Calculations on an O atom (in C3H9O3Si; bonded to C and Si; one of 2 alike) of the adsorbed product of the step O-H* + SiPh(OMe)3 → O-Si(OMe)3* + C6H6 on amorphous SiO2 with 4.1 OH per nm² (coverage 0.69 per nm²) with r2SCAN ΔSCF on r2SCAN+rVV10 geometries (remark: not checked against measurements; one small patch, and a learned potential made the glass; the surface is metastable, as it has a lower form; the product may have lower forms) yield a core-level O 1s binding-energy shift (relative to O bonded to C and Si in gaseous SiPh(OMe)3) of 0.36 eV, an initial-state part of the O 1s shift (relative to O bonded to C and Si in gaseous SiPh(OMe)3) of 0.77 eV and a final-state (screening) part of the O 1s shift (relative to O bonded to C and Si in gaseous SiPh(OMe)3) of -0.41 eV.
With RPBE ΔSCF on r2SCAN+rVV10 geometries, we obtain for an O atom (bonded to C, and to 2 Mo of the surface) of intact adsorbed butanal on bare Mo(110) surface (adsorbed at an areal density of 0.89/nm²) (remark: not checked against measurements) a core-level O 1s binding-energy shift (relative to O bonded to C in gaseous butanal, after adding the adsorbate-free surface's work function) of -2.46 eV.
With HSE06 ΔSCF on r2SCAN geometries, we obtain for the F–C complex (F_O–C_Al) in α-Al2O3 (charge 0, atom: O with 1 C at 1.52 Å and 3 Al at 1.95 to 2.10 Å, 1.5 Å from the defect) (remark: such values missed their lab check) an O 1s core-level binding energy shift from the defect-free crystal of 0.84 eV.
With LAK ΔSCF on r2SCAN geometries, we obtain for an O atom (neighbours Zn at 1.94 Å (which has 4 O), Zn at 2.10 Å (5 O), In at 2.18 Å (5 O), In at 2.30 Å (6 O)) in a-InGaZnO (In:Ga:Zn = 1:1:2) (defect-free quenched configuration #3) (remark: not checked against measurements; a learned potential made the glass) a XPS chemical shift ΔEb of the O 1s level relative to its mean in the defect-free film of -0.13 eV.
Calculations on the O atom (of those within 4 Å) whose 1s level changes most at an O vacancy (charge 0) in amorphous In-Zn oxide (In:Zn = 2:1) with r2SCAN ΔSCF (remark: not checked against measurements; a learned potential made the glass; some sites may ionize in a larger cell) yield an average O 1s chemical shift from the mean oxygen binding energy in the defect-free film (5 sites) of -0.08 eV, an O 1s chemical shift with respect to the average O 1s binding energy in the defect-free film, lowest of 5 sites of -0.33 eV, a highest O 1s core-level shift among 5 sites, relative to the mean O 1s binding energy of the defect-free film of 0.40 eV and a 1σ scatter in ΔEB(O 1s) over 5 sites of 0.28 eV.
With HSE06 ΔSCF on r2SCAN geometries, we obtain for Pt on Zr's site in monoclinic ZrO2 (space group P21/c) (charge -2, atom: O with 1 Pt at 2.05 Å and 3 Zr at 2.15 to 2.23 Å, 2.1 Å from the defect) (remark: such values missed their lab check) an O 1s XPS chemical shift vs. the equivalent site in the defect-free crystal of 0.07 eV and a ΔEB(O 1s) relative to the perfect-crystal O site average of 0.32 eV.
Calculations on an O atom (of a hydroxyl; neighbours Zn at 2.06 Å (which has 4 O), In at 2.24 Å (6 O), In at 2.30 Å (6 O); H at 0.972 Å; 0.97 Å from the defect) at interstitial H (charge -1; as a hydroxyl; nearest metals Zn at 2.5 Å, In at 2.6 Å, In at 2.7 Å, In at 3.4 Å and In at 3.6 Å) in a-InGaZnO (In:Ga:Zn = 10:1:1) with r2SCAN ΔSCF (remark: a learned potential made the glass; it may ionize in a larger cell; metals trap two of the electrons, and in HSE06 such forms are almost never as stable as charge +1; includes a lasting rearrangement of the glass; without the cell's charged background, about 0.2 eV higher per unit of positive charge) yield a XPS chemical shift ΔEb of the O 1s level relative to its mean in the defect-free film of 2.17 eV.
With r2SCAN ΔSCF, we obtain for an O atom (neighbours Ga at 1.84 Å (which has 4 O), Ga at 1.89 Å (4 O), In at 2.20 Å (5 O); 2.44 Å from the defect) at an O vacancy (charge +2; the missing O was bonded to 3 Ga; nearest metals Ga at 2.1 Å, Ga at 2.6 Å, Ga at 2.7 Å, Ga at 3.1 Å and Ga at 3.4 Å) in a-InGaO (In:Ga = 1:5) (remark: not checked against measurements; a learned potential made the glass; includes a lasting rearrangement of the glass; without the cell's charged background, about 0.2 eV higher per unit of positive charge) a XPS chemical shift ΔEb of the O 1s level relative to its mean in the defect-free film of 0.35 eV.
With PBEsol ΔSCF on HSE06 geometries, we obtain for an O atom (bonded to 2 Si at 1.61 to 1.63 Å with an angle of 167°; 1.6 Å from the defect's centre; 0.4 Å into the amorphous SiO2 from the interface) at a Si dangling bond (backed by one Ge, one O and one Si) (charge 0; spin moment 1 μB; 0.7 Å into the Si0.5Ge0.5 from the interface) in a stack of SiO2/Si0.5Ge0.5(001) strained to Si (remark: atoms' shifts narrowly missed their lab check; one small model of the interface; the alloy is an ordered stand-in; the mean of any spin-split line) an O 1s core-electron binding energy shift (ΔCEBE), zeroed at the interior average of the amorphous SiO2 film without the defect of -1.09 eV.
With HSE06 ΔSCF on r2SCAN geometries, we obtain for an O atom (neighbours Ga at 1.85 Å (which has 4 O), In at 2.14 Å (5 O), In at 2.16 Å (4 O), In at 2.62 Å (6 O); 2.67 Å from the defect) at interstitial H (charge -1; as H on metal; nearest metals In at 1.9 Å, In at 1.9 Å, In at 2.9 Å, Zn at 3.3 Å and Ga at 3.4 Å) in a-InGaZnO (In:Ga:Zn = 2:1:1) (remark: not checked against measurements; a learned potential made the glass; usually not the lowest form at this charge; without the cell's charged background, about 0.2 eV higher per unit of positive charge) a XPS chemical shift ΔEb of the O 1s level relative to its mean in the defect-free film of 0.07 eV.
Calculations on an O atom (neighbours Zn at 2.05 Å (which has 4 O), Zn at 2.06 Å (4 O), In at 2.13 Å (5 O), In at 2.38 Å (5 O); 2.29 Å from the defect) at an O vacancy holding one H (charge +1; as H on metal; the missing O was bonded to 3 In and 1 Ga; nearest metals Ga at 1.8 Å, In at 2.4 Å, In at 2.5 Å, In at 2.5 Å and Ga at 3.6 Å) in a-InGaZnO (In:Ga:Zn = 2:1:2) with r2SCAN ΔSCF (remark: not checked against measurements; a learned potential made the glass; without the cell's charged background, about 0.2 eV higher per unit of positive charge) yield a XPS chemical shift ΔEb of the O 1s level relative to its mean in the defect-free film of 0.00 eV.
With HSE06 ΔSCF on r2SCAN geometries, we obtain for an O atom (neighbours Ga at 1.87 Å (which has 4 O), Zn at 1.95 Å (4 O), In at 2.15 Å (6 O), In at 2.24 Å (6 O)) in a-InGaZnO (In:Ga:Zn = 1:3:2) (defect-free quenched configuration #2) (remark: not checked against measurements; a learned potential made the glass) a XPS chemical shift ΔEb of the O 1s level relative to its mean in the defect-free film of 0.22 eV.
With LAK ΔSCF on r2SCAN geometries, we obtain for an O atom (neighbours Zn at 1.94 Å (which has 4 O), In at 2.07 Å (6 O), In at 2.18 Å (6 O), In at 2.34 Å (6 O); 3.59 Å from the defect) at an O vacancy (charge +2; the missing O was bonded to 2 Ga and 1 Zn; nearest metals Zn at 1.9 Å, Ga at 2.1 Å, Ga at 2.7 Å, In at 3.6 Å and Ga at 3.8 Å) in a-InGaZnO4 (remark: not checked against measurements; a learned potential made the glass; includes a lasting rearrangement of the glass; without the cell's charged background, about 0.2 eV higher per unit of positive charge) a XPS chemical shift ΔEb of the O 1s level relative to its mean in the defect-free film of -0.64 eV.
With RPBE ΔSCF on r2SCAN+rVV10 geometries, we obtain for an O atom (in CO; bonded to C) of reacted CoCp(CO)2 (split into C6H5CoO (on W) and CO (on W)) on bare W(110) surface (adsorbed at an areal density of 0.88/nm²) (remark: not checked against measurements; other products may be lower) a core-level O 1s binding-energy shift (relative to O bonded to C in gaseous CoCp(CO)2, after adding the adsorbate-free surface's work function) of -3.09 eV.
With r2SCAN ΔSCF on HSE06 geometries, we obtain for an O atom (bonded to 1 Al at 1.71 Å and 2 Zn at 1.90 to 1.93 Å; 4.3 Å from the defect's centre; 0.1 Å into the amorphous Al2O3 from the interface) at an O vacancy with 2 N in place of 2 O beside it (charge 0; 1.3 Å into the amorphous Al2O3 from the interface) in a stack of a-Al2O3 on a-InGaZn4O7 (remark: atoms' shifts narrowly missed their lab check; one small model of the interface; includes a wider rearrangement of the stack; atoms move off their sites; includes this model's interface dipole) an O 1s core-electron binding energy shift (ΔCEBE), zeroed at the interior average of the amorphous InGaZn4O7 film without the defect of -0.50 eV.
With r2SCAN ΔSCF, we obtain for an O atom (of a hydroxyl; neighbours In at 2.24 Å (which has 6 O), In at 2.25 Å (6 O), In at 2.46 Å (5 O); H at 0.972 Å; 0.97 Å from the defect) at an O vacancy holding two H (charge +2; as one H on metal and a hydroxyl; the missing O was bonded to 4 In; nearest metals In at 2.1 Å, In at 2.2 Å, In at 2.3 Å, In at 2.7 Å and In at 3.6 Å) in amorphous In-Ga-Zn oxide (In:Ga:Zn = 4:1:1) (remark: a learned potential made the glass; includes a lasting rearrangement of the glass; without the cell's charged background, about 0.2 eV higher per unit of positive charge) a XPS chemical shift ΔEb of the O 1s level relative to its mean in the defect-free film of 1.79 eV.